cubic molybdenum (Mo) (space group #229), vacancy-mediated jump of one Re solute atom into an adjacent vacant Mo site, d = 2.73 Å, Δ(x, y, z) = (0.5, 0.5, 0.5) in fractional coordinates
functional: DFT (PBEsol)
remark: not checked against measurements
energy barrier: 1.45 eV

RuSi (space group Pm-3m), jump of one host Si atom into a neighboring Si vacancy, 2.91 Å jump with fractional vector 1, 0, 0
functional: RPBE
remark: not checked against measurements
energy barrier: 1.75 eV

hexagonal ruthenium (Ru) (space group #194), vacancy-mediated jump of one Mg solute atom into an adjacent vacant Ru site, d = 2.64 Å, Δ(x, y, z) = (0.33, 0.67, 0.5) in fractional coordinates
functional: r2SCAN meta-GGA
remark: not checked against measurements
energy barrier: 0.70 eV

HfAl (space group Cmcm), jump of one host Hf atom into a neighboring Hf vacancy, 3.28 Å jump with fractional vector 0.5, 0.17, 0.5
functional: r2SCAN meta-GGA
remark: not checked against measurements
energy barrier: 1.78 eV

cubic nickel disilicide (NiSi₂) (space group #225), exchange of a host Ni atom with a neighboring Ni vacancy, d = 3.81 Å, Δ(x, y, z) = (0, 0.5, 0.5) in fractional coordinates
functional: DFT (PBEsol)
remark: not checked against measurements; the real crystal may never be dilute in its defects; may depend on the cell's size; the jump passes through an intermediate minimum
energy barrier: 3.17 eV

Nb (space group Im-3m), jump of one solute Ru atom into a neighboring Nb vacancy, 2.86 Å jump with fractional vector 0.5, 0.5, 0.5
functional: r2SCAN meta-GGA
remark: not checked against measurements
energy barrier: 1.35 eV

orthorhombic yttrium monosilicide (YSi) (space group #63), exchange of a host Y atom with a neighboring Y vacancy, d = 3.69 Å, Δ(x, y, z) = (-0.5, -0.22, -0.5) in fractional coordinates
functional: r2SCAN meta-GGA
remark: not checked against measurements
energy barrier: 2.15 eV

W5Si3 (space group I4/mcm), jump of one host W atom into a neighboring W vacancy, 2.47 Å jump with fractional vector 0, 0, -0.5, from the 4b W site to an equivalent one
functional: RPBE
remark: not checked against measurements
energy barrier: 2.72 eV

orthorhombic Ru₂Si (space group #62), exchange of a host Ru atom with a neighboring Ru vacancy, diffusion step of 2.69 Å between crystallographically equivalent Ru sites on 4c, each with Si as closest atom at 2.45 Å, displacement -0.5, 0, -0.08 in lattice coordinates
functional: RPBE
remark: not checked against measurements
energy barrier: 1.84 eV

Au (space group Fm-3m), jump of one solute Zn atom into a neighboring Au vacancy, 2.92 Å jump with fractional vector 0, 0.5, 0.5
functional: DFT (PBEsol)
remark: not checked against measurements
energy barrier: 0.32 eV

cubic silver (Ag) (space group #225), vacancy-mediated jump of one Rh solute atom into an adjacent vacant Ag site, d = 2.9 Å, Δ(x, y, z) = (0, 0.5, 0.5) in fractional coordinates
functional: DFT (PBEsol)
remark: not checked against measurements
energy barrier: 1.22 eV

cubic aluminum (Al) (space group #225), V solute–vacancy exchange jump into a neighboring Al site, d = 2.83 Å, Δ(x, y, z) = (0, 0.5, 0.5) in fractional coordinates
functional: RPBE
remark: not checked against measurements; sensitive to the k-points; not relaxed in its magnetic state
energy barrier: 1.34 eV

cubic Al₂Ca (space group #227), exchange of a host Al atom with a neighboring Al vacancy, d = 2.82 Å, Δ(x, y, z) = (0, 0.25, 0.25) in fractional coordinates
functional: DFT (PBEsol)
remark: not checked against measurements
energy barrier: 0.78 eV

tetragonal Ru₂Al₃ (space group #139), exchange of a host Ru atom with a neighboring Ru vacancy, d = 3.08 Å, Δ(x, y, z) = (0, -1, 0) in fractional coordinates
functional: RPBE
remark: not checked against measurements
energy barrier: 2.81 eV

hexagonal Zr₄Al₃ (space group #191), exchange of a host Zr atom with a neighboring Zr vacancy, migration path within the Zr 2e sublattice, length 2.8 Å, fractional vector [0, 0, -0.52]
functional: DFT (PBEsol)
remark: not checked against measurements; not relaxed in its magnetic state
energy barrier: 0.30 eV

orthorhombic Al₂Ti (space group #65), exchange of a host Al atom with a neighboring Al vacancy, 2.71 Å hop between equivalent Al 4j sites, jump vector (0.5, -0.15, 0) in fractional coordinates, a < b
functional: DFT (PBEsol)
remark: not checked against measurements
energy barrier: 0.59 eV

rhombohedral calcium disilicide (CaSi₂) (space group #166), exchange of a host Si atom with a neighboring Si vacancy, Si(6c) → Si(6c) jump between equivalent sites, d = 2.43 Å, fractional displacement (-0.33, 0.33, -0.03), site with nearest neighbor Si at 2.43 Å
functional: r2SCAN meta-GGA
remark: not checked against measurements
energy barrier: 0.71 eV

tetragonal pentamolybdenum trisilicide (Mo₅Si₃) (space group #140), exchange of a host Si atom with a neighboring Si vacancy, intra-sublattice jump on Si 4a, d = 2.45 Å, fractional Δr = (0, 0, -0.5)
functional: DFT (PBEsol)
remark: not checked against measurements
energy barrier: 0.92 eV

cubic tantalum (Ta) (space group #229), vacancy-mediated jump of one Mn solute atom into an adjacent vacant Ta site, d = 2.86 Å, Δ(x, y, z) = (0.5, 0.5, 0.5) in fractional coordinates
functional: RPBE
remark: not checked against measurements
energy barrier: 0.71 eV

Ir (space group Fm-3m), jump of one solute Ta atom into a neighboring Ir vacancy, 2.72 Å jump with fractional vector 0, 0.5, 0.5
functional: RPBE
remark: not checked against measurements
energy barrier: 2.20 eV

cubic cobalt disilicide (CoSi₂) (space group #225), exchange of a host Co atom with a neighboring Co vacancy, d = 3.76 Å, Δ(x, y, z) = (0, 0.5, 0.5) in fractional coordinates
functional: DFT (PBEsol)
remark: not checked against measurements; the jump passes through an intermediate minimum
energy barrier: 2.71 eV

Al3Ir (space group P63/mmc), jump of one host Al atom into a neighboring Al vacancy, 2.8 Å jump with fractional vector 0.67, 0.33, -0.17, from the 2b Al site to the 4f Al site
functional: RPBE
remark: not checked against measurements; the lattice has imaginary phonons in one or more functionals; the jump passes through an intermediate minimum
energy barrier: 0.92 eV
energy barrier of the reverse jump: 0.02 eV

tetragonal dizirconium silicide (Zr₂Si) (space group #140), exchange of a host Zr atom with a neighboring Zr vacancy, d = 3.38 Å, Δ(x, y, z) = (-0.32, 0, -0.5) in fractional coordinates
functional: r2SCAN meta-GGA
remark: not checked against measurements; not relaxed in its magnetic state
energy barrier: 2.91 eV

Mo3Al (space group Pm-3n), jump of one host Al atom into a neighboring Al vacancy, 4.28 Å jump with fractional vector 0.5, 0.5, 0.5
functional: RPBE
remark: not checked against measurements
energy barrier: 7.28 eV

orthorhombic zirconium monosilicide (ZrSi) (space group #63), exchange of a host Si atom with a neighboring Si vacancy, d = 2.44 Å, Δ(x, y, z) = (0, -0.16, -0.5) in fractional coordinates
functional: RPBE
remark: not checked against measurements
energy barrier: 0.69 eV

orthorhombic Cu₃Al (space group #59), exchange of a host Cu atom with a neighboring Cu vacancy, 2b-to-4e migration on the copper sublattice over 2.57 Å, displacement (0, -0.25, 0.5) in units of the lattice vectors, b axis longer than a
functional: DFT (PBEsol)
remark: not checked against measurements
energy barrier: 0.65 eV
energy barrier of the reverse jump: 0.69 eV

Cu (space group Fm-3m), jump of one solute Mo atom into a neighboring Cu vacancy, 2.53 Å jump with fractional vector 0, 0.5, 0.5
functional: DFT (PBEsol)
remark: not checked against measurements; not relaxed in its magnetic state
energy barrier: 0.69 eV

orthorhombic titanium monosilicide (TiSi) (space group #62), exchange of a host Ti atom with a neighboring Ti vacancy, d = 3.23 Å, Δ(x, y, z) = (0.15, 0.5, 0.5) in fractional coordinates
functional: RPBE
remark: not checked against measurements
energy barrier: 3.27 eV

hexagonal pentatitanium trisilicide (Ti₅Si₃) (space group #193), exchange of a host Ti atom with a neighboring Ti vacancy, Ti(6g) → equivalent site, jump length 3.16 Å, fractional displacement (0, 0.25, 0.5)
functional: r2SCAN meta-GGA
remark: not checked against measurements; not relaxed in its magnetic state
energy barrier: 2.06 eV

orthorhombic ZrAl (space group #63), exchange of a host Al atom with a neighboring Al vacancy, d = 3.37 Å, Δ(x, y, z) = (1, 0, 0) in fractional coordinates
functional: RPBE
remark: not checked against measurements; not relaxed in its magnetic state
energy barrier: 1.92 eV

orthorhombic dinickel silicide (Ni₂Si) (space group #62), exchange of a host Si atom with a neighboring Si vacancy, d = 3.2 Å, Δ(x, y, z) = (0.42, -0.5, -0.23) in fractional coordinates
functional: RPBE
remark: not checked against measurements
energy barrier: 2.45 eV

cubic rhodium silicide (RhSi) (space group #198), exchange of a host Rh atom with a neighboring Rh vacancy, d = 2.89 Å, Δ(x, y, z) = (-0.19, -0.31, 0.5) in fractional coordinates
functional: DFT (PBEsol)
remark: not checked against measurements
energy barrier: 2.86 eV